DFT results

formula; space group; case; theory; remark; result
lone rhodium adatom at a B step on Rh(111) whose edge has copper in every second site; -; -; DFT-PBEsol; "the same calculation in r2SCAN+rVV10 missed its lab check on metal adatoms; the adatom is metastable, as it's lower once it enters or rearranges the surface; the added element's arrangement is assumed"; E_ads at the step foot (vs. free atom, negative = bound) -5.883 eV
gaseous TaCl4(dmae)⁻; -; doublet, anion of: tetrachloro(2-dimethylaminoethoxo)tantalum; ωB97X-D3(BJ); -; zero-point energy E_ZP 4.134 eV
ordered Hf0.5Zr0.5O2; P-1; B_i, ordered alloy; r²SCAN with HSE06 band edges; a lower state may be missing; "zero-phonon energy for hole capture at a centre of charge +1 3.51 eV; relaxation energy for hole capture in charge state +1 1.78 eV; mean phonon energy E_ph for capture of a hole by the +1 charge state 70 meV; lower limit of the Huang-Rhys parameter for hole capture at q = +1 25.6; classical barrier height E_b for nonradiative h⁺ capture at q = +1 0.42 eV; spectral width of the emission at room temperature (h⁺ capture, initial q = +1) 0.89 eV"
amorphous-phase Si2N2O; -; one H2O molecule, diffusion-path bottleneck for a single cell, surrounding ring of 7 Si, 5 N and 2 O, nearest atom of the undisturbed glass 1.79 Å from the centre, closest gas–glass pair H–O at 1.42 Å, evaluated at the transition state; r²SCAN+rVV10; "a learned potential made the glass; for the intact gas, which may also react with the glass"; "ω_harm of the guest (7th highest mode, fixed host) 510 cm⁻¹; ω_harm of the guest (8th highest mode, fixed host) 440 cm⁻¹"
loss of H⁺ from C2H5NO2 to give C2H4NO2⁻ in water; -; ligand, in any protonation state: acetohydroxamate; LC-ωPBE-D3(BJ)/SMD//B3LYP-D4 with no outer waters and a literature proton hydration energy; "the same calculation in ωB97M-V/SMD missed its lab check; the method's mean absolute error on like measurements is 3.8 log units"; acidity constant pK_a at 25 °C 16.4
Pt(CH2)(CH3) adsorbed on Si-terminated PtSi(011) (axes b < a < c); -; -; rev-vdW-DF2; -; "shortest adsorbate-to-substrate Pt–Si bond distance 2.22 Å; shortest bond from adsorbate Pt to surface Pt 2.90 Å; shortest adsorbate-to-substrate C–Si bond distance 1.82 Å; largest Pt-C bond length inside the adsorbate 2.17 Å; largest C-H bond length inside the adsorbate 1.11 Å"
aqueous cleavage of the Zn-O bond of Zn(OH)(H2O)2-OSn(OH)3 (a cluster model of an oxide of In, Ga, Zn or Sn, such as IGZO or ITO) by F⁻; -; explicit solvation by 3 further H2O, 1 mol dm⁻³ etchant, mechanism in which the metal first coordinates the new ligand; ωB97M-V/C-PCM//B3LYP-D4; "this method missed its lab check; the metal has fewer neighbors than in many solids, so may react far more easily than its film; the metal may hold too few waters; ωB97M-V's barriers on metals are below measured ones; forms with a further bridge, which can be much lower, were left out"; "Δ‡G at 25 °C (greatest increase from the reactants or any preceding local minimum) 41.9 kJ/mol; lg(k/s⁻¹) per bond from Eyring theory at 25 °C and c(etchant) = 1 mol/L 5.5"
bare Ru(0001); -; "reaction Hf(NMe2)4 → C8H23HfN4* + H* (by C-H scission; Hf(NMe2)4 = tetrakis(dimethylamido)hafnium) at a full inhibitor layer of 2,2,6,6-tetramethyl-3,5-heptanedione (enol) (bound by Hthd → C11H19O2* + ½ H2; 1.9 per nm²), less one molecule per cell,, 1.57 nm² cell, gas at 10 Pa"; transition-state theory on r²SCAN+rVV10; "not checked against measurements; assumes that the H is carried off; with estimated vibrations"; "log10 of net reaction events per site per second at 150 °C, disregarding competing reactions 4.0; log10 of net reaction events per site per second at 250 °C, disregarding competing reactions 2.4; log10 of net reaction events per site per second at 350 °C, disregarding competing reactions 0.9"
isolated neutral Ge–Nb atom pair; -; lowest state found, referenced to the free atoms; scalar-relativistic r²SCAN; not checked against measurements; "pair interaction energy at an interatomic distance of 0.3 Å 8339.4 eV; pair interaction energy at an interatomic distance of 0.35 Å 5622.7 eV; pair interaction energy at an interatomic distance of 0.4 Å 3888.2 eV; pair interaction energy at an interatomic distance of 0.45 Å 2786.0 eV; pair interaction energy at an interatomic distance of 0.5 Å 2061.5 eV; pair interaction energy at an interatomic distance of 0.6 Å 1098.3 eV"
copper; Fm-3m; atomic F_ads on the (100) face, F bound to 2 terrace Cu midway between steps, F–F spacing 7.6 Å parallel to the steps, which run along [011] between 11.4 Å terraces on non-reconstructed vicinal (9 -1 1); DFT-PBEsol; not checked against measurements; relative energy ΔE with respect to the most favorable terrace site 0.00 eV
a-Ga-Zn-O (Ga:Zn = 1:5) containing an H_i defect; -; -; HSE06 (relaxed in HSE06); "a learned potential made the glass; the activation energy is too high, to judge by measurements"; SD across samples of the long-range migration barrier (from the deepest site), charge +1 0.18 eV
gaseous AlBr3; -; -; RPBE//r²SCAN+rVV10; only r2SCAN+rVV10 has a lab check's verdict; dimer formation energy from two monomers per dimer, negative if bound -0.78 eV
gas-phase dissociative ionization e⁻ + Ti(OEt)2 → Ti(OEt) + OEt⁺ (rearranged) + 2 e⁻; -; -; PBE0-D3(BJ)//ωB97X-D3(BJ); "not checked against measurements; a ground state's spin is unsure"; thermochemical reaction threshold ΔE(0 K) 11.14 eV
a-SiO2 with a surface OH coverage of 4.1 per nm²; -; "bis(ethylcyclopentadienyl)ruthenium adsorbed on a full inhibitor layer of trimethoxy(phenyl)silane (bound by SiPh(OMe)3 + H* → SiC8H11O2* + CH4O; 2.1 per nm²), supercell area of 1.45 nm²"; transition-state theory on ωB97M-V//r²SCAN+rVV10; "not checked against measurements; one patch of a glass that a learned potential made; the slab has a lower form; with estimated vibrations"; "Arrhenius activation energy for molecular desorption (250 °C) 0.76 eV; log10 of the first-order rate constant for molecular desorption in s⁻¹ at 150 °C 9.1; log10 of the first-order rate constant for molecular desorption in s⁻¹ at 250 °C 10.9; log10 of the first-order rate constant for molecular desorption in s⁻¹ at 350 °C 12.1"
F on O's site in amorphous In-Ga-Zn oxide (In:Ga:Zn = 1:3:2); -; at an O site originally bonded to Ga at 1.82 Å, Ga at 1.88 Å, Zn at 1.94 Å; DFT-HSE06; "a learned potential made the glass; not checked against measurements; one site in one model; the ion has left its site, so it's more like an interstitial near a neutral vacancy"; (1+/1-) charge transition level below the CBM -0.27 eV
gas-phase dissociative electron attachment e⁻ + ScCl2(OiPr) → ScCl(OiPr) + Cl⁻; -; -; r²SCAN-D4//ωB97X-D3(BJ); not checked against measurements; thermochemical reaction threshold ΔE(0 K) 1.73 eV
yttrium-doped wurtzite GaN (16.7% of cation sites); -; (0001) film, in-plane biaxial strain +2%, a single quasi-random Ga40Y8N48 configuration, best (lowest) unconstrained path found for reversing P in 48 f.u.; DFT-r2SCAN; not checked against measurements; polarization reversal barrier 77.0 meV per formula unit
surface dissociation step Ti(NH3)I4* + * → Ti(NH2)I4* + H* on N/Ti-terminated TiN(100); -; -; optB88-vdW//rev-vdW-DF2; this method puts whole depositions too far uphill; ΔE_rxn (species adsorbed separately) 0.69 eV
amorphous In-Ga-Zn oxide (In:Ga:Zn = 3:1:1); -; O atom (bonded to 3 In and 1 Zn at 2.09 to 2.23 Å), defect-free, quenched sample 4; DFT-r2SCAN; "such values missed their lab check; a learned potential made the glass"; "C_Q(¹⁷O) 3.82 MHz; asymmetry parameter η of the electric field gradient tensor 0.21"
(0001) face of beta-Si3N4 bearing 6.0 NH2 and 6.0 NH species per square nanometre; -; "Al atom (in CH5AlN; bonded to N and C, and to 3 N of the surface) of the adsorbed product of the step N-AlMe2* + NH3 → N-AlMe(NH2)* + CH4 (earlier: AlMe3 monomer binds at N-H and loses Me as CH4), coverage = 0.67/nm2"; r²SCAN ΔSCF on r²SCAN+rVV10 geometries; "its lab check passed, but had no case like this; its calibration, in a metal, may not carry over; the product may have lower forms"; binding energy E_b of the aluminum 2p3/2 level with respect to the vacuum level of the surface without adsorbates (calibrated to one measured line) 77.05 eV
a-Al2O3 between two TaN(001) contacts (4.8 extra O/nm²); -; "O atom (bonded to 3 Al at 1.81 to 1.82 Å; 3.7 Å into the amorphous Al2O3 from the electrode's outer plane) in a stack"; PBEsol ΔSCF on r²SCAN geometries; "atoms' shifts narrowly missed their lab check; one small model of the interface; the stack has a lower, rebuilt form; the oxide's binding energies are probably too high"; O 1s binding energy relative to the Fermi level, calibrated to one measured line 532.48 eV
aqueous [Co(C6H5O)(H2O)5]⁺ ion; -; "octahedral, quartet, ligand bound by 1 phenolic O; ligand, in any protonation state: phenolate"; ωB97M-V/SMD//B3LYP-D4 with no outer waters; -; "partial charge on Co from IAO population analysis 1.41 e; intrinsic atomic orbital charge on the phenolate ligand -0.80 e; mean IAO fragment charge per aquo ligand 0.08 e; highest IAO charge on any H atom 0.434 e; Co spin population 2.78"
[Ru(H2O)6]³⁺(aq) + C8H4O4²⁻(aq) ⇌ [Ru(C8H5O4)(OH)(H2O)4]⁺(aq) + H2O; -; ligand, in any protonation state: phthalate; ωB97M-V/C-PCM//B3LYP-D4 with no outer waters; the same calculation in ωB97M-V/SMD missed its lab check; log10 of the association constant at 25 °C 42.6
isolated neutral Ti–Pt atom pair; -; μ < 0 if Pt is δ−, lowest-energy electronic solution found; scalar-relativistic r²SCAN; -; "dipole moment function μ(R) at R = 0.3 Å -0.04 D; dipole moment function μ(R) at R = 0.35 Å 1.90 D; dipole moment function μ(R) at R = 0.4 Å -0.72 D; dipole moment function μ(R) at R = 0.45 Å -3.57 D; dipole moment function μ(R) at R = 0.5 Å -1.53 D; dipole moment function μ(R) at R = 0.6 Å -1.47 D"